Calculated properties

Crystal  Theory  Remark  Defect formation energy at the boundary minus that of the same defect in bulk Al3Sc [eV]
diffusion of the interstitial N along the Σ11 (113)[1-10] symmetric tilt grain boundary in L12 Al3Sc  r2SCAN  not checked against measurements  -0.69